monoclinic PtRhSr4 (C2/c) by r2SCAN → E_f -0.46 eV atom⁻¹
orthorhombic Cu2SeSiTe2 (Cmc2_1) by SCAN (remark: doubtful: it includes the strain energy of another functional's geometry) → E_f -0.13 eV atom⁻¹